ZrS₂, sheet, uniaxial strain εxx = -0.75%, x ∥ shortest lattice vector | PBE | E(ε) − E(0): 0.553 meV atom⁻¹ | σ2D (uniaxial, tensile positive): -0.555 N/m
Ga₃AlAs₄ in P3m1, -1.5% axial strain in the [0001] direction | MACE-MPA-0+D3(BJ) (machine-learned potential) | wavenumber of the lowest-lying optical phonon at the Brillouin zone centre (negative if imaginary): 49.76 cm^-1
hexagonal Ge₂Sb₂Te₅ | LDA | wavenumber of the lowest-lying optical phonon at the Brillouin zone centre (negative if imaginary): -28.75 cm^-1
SiGeO₄ in P2₁ | r2SCAN (remark: doubtful) | harmonic average of the effective mass of holes over crystal directions: 3.562 m₀
SnGeS₂Se₂, sheet, uniaxial strain εxx = +1%, x ∥ shortest lattice vector | MS2 | theoretical band gap: 0.59 eV
Ag₃In₃BiSb in Pmm2 | PBE (remark: doubtful: the k-mesh, or the interpolation on it, may be too coarse) | DOS near EF (about ±0.2 eV): 0.374 states/eV per atom
TlGaSeTe in P4mm | PBEsol | volume: 25.1 Å^3/atom
FeCoB in Ima2, (001)-plane biaxial strain: -0.75% | PET-OMat-S (machine-learned potential) | E(ε) − E(0): 1.367 meV atom⁻¹ | average in-plane stress (tensile positive): -3.310 GPa